H-covered AlN(000-1), neutral Sc atom on Al's site, H on three top atoms in four, 1.00 nm² cell by HSE06-D3(BJ)//r2SCAN+rVV10 (remark: r2SCAN+rVV10 missed its lab check) → segregation energy from the sixth atomic layer to the second atomic layer (negative if favourable) 0.08 eV, segregation energy from the sixth atomic layer to the fourth atomic layer (negative if favourable) -0.20 eV
hydrogen-terminated AlN(000-1) surface, neutral B atom on Al's site, H on 3 of every 4 surface atoms, 1.00 nm² slab cell by rev-vdW-DF2//r2SCAN+rVV10 (remark: r2SCAN+rVV10 missed its lab check) → segregation energy from the sixth atomic layer to the second atomic layer (negative if favourable) -0.86 eV, segregation energy from the sixth atomic layer to the fourth atomic layer (negative if favourable) -0.06 eV